Calculated properties

Formula; Case; Theory; Remark; Stable charge across the gap of Ge [e]
a Ge dangling bond (backed by three Ge) with added H near the interface of GeO2 on Ge(001); 0.8 Å into the Ge from interface 1; DFT (r2SCAN); "one site in one model; shallow levels aren't counted; a lower structure may be missing"; 0.00